First-principles data

## Cs2AlH5 (space group P4/mmm, no. 123)
r2SCAN results
net magnetization: 0.00 μ_B/atom

## Y4Cu5Ge3 (space group P-6m2, no. 187)
r2SCAN results
net magnetization: 0.00 μ_B/atom

## Cr3Si-type Ti3Pt
r2SCAN results
net magnetization: 0.12 μ_B/atom

## Tl3PS4 (space group R3m)
r2SCAN results
net magnetization: 0.00 μ_B/atom

## V2O5 (space group P21, no. 4)
r2SCAN results
net magnetization: 0.00 μ_B/atom

## TlAgTe2 (space group I-42d)
HSE06 results
net magnetization: 0.00 μ_B/atom

## Sc6Sn2As (space group P-62m, no. 189)
r2SCAN results
net magnetization: 0.49 μ_B/atom

## LiCu3 (space group P4/mmm)
PBEsol results
net magnetization: 0.00 μ_B/atom

## NbRuP (space group Pnma, no. 62)
r2SCAN results
net magnetization: 0.00 μ_B/atom

## ZrPdAuZn (space group F-43m, no. 216)
PBE results
net magnetization: 0.00 μ_B/atom

## TiCo3Be2 (space group P-3m1)
r2SCAN results
net magnetization: 0.00 μ_B/atom

## Mg3Be2Zr2N6 (space group R-3m)
PBEsol results
net magnetization: 0.00 μ_B/atom